First-principles data

We ran r²SCAN with spin–orbit coupling on TlSbO₃ (P6₃22) and found that its spin splitting of the valence band is 0.00 meV and its spin splitting ΔCB is 17 meV.

When dravite (NaMg₃Al₆Si₆O₁₈(BO₃)₃(OH)₄) is calculated with r²SCAN with spin–orbit coupling, the spin splitting of the valence band is 0.00 meV and the spin splitting ΔCB is 0.00 meV.

When AgVOF4 (P21/c) is calculated with r²SCAN with spin–orbit coupling, the spin splitting of the valence band is 0.00 meV, the valence-band linear Rashba/Dresselhaus spin-splitting coefficient is 0.00 eV Å, the spin splitting ΔCB is 0.00 meV and the SOC-induced spin-splitting parameter α (conduction band) is 0.00 eV Å.

We ran r²SCAN with spin–orbit coupling on the rubidium potassium calcium fluoride Rb₂KCaF₅ (P4/mmm) and found that its spin splitting of the valence band is 0.00 meV, its valence-band linear Rashba/Dresselhaus spin-splitting coefficient is 0.00 eV Å, its spin splitting ΔCB is 0.00 meV and its SOC-induced spin-splitting parameter α (conduction band) is 0.00 eV Å.